Simulation summary

[r2SCAN+SOC] HfPt6Sc in P4/mmm, neutral vacant Pt site (Vac(Pt)) (next to 4 Hf and 8 Pt), 32-atom supercell (remark: doubtful): near-Fermi-level density of states (DOS, window half-width ≈ 0.4 eV) = 0.431 states/eV per atom